| Compound | Case | Method | Remark | Net s spin on the atom (in its PAW sphere) [electrons] | Net p spin on the atom (in its PAW sphere) [electrons] | Net d spin on the atom (in its PAW sphere) [electrons] |
|---|---|---|---|---|---|---|
| non-crystalline InGaZnO<sub>4</sub> formed by cooling at 270 kelvin per picosecond | Zn atom (neighbours O at 1.94, 1.97, 1.99 and 2.04 Å; nearest metal Ga at 2.80 Å; 5.52 Å from the defect) at an O vacancy holding one H (charge 0; as H on metal; the missing O was bonded to 1 In, 1 Ga and 2 Zn; nearest metals Ga at 1.9 Å, Zn at 2.4 Å, Zn at 2.5 Å, In at 2.9 Å and Ga at 3.4 Å) | r2SCAN | a learned potential made the glass; this form is never the stable one in HSE06 | -0.001 | 0.001 | 0.013 |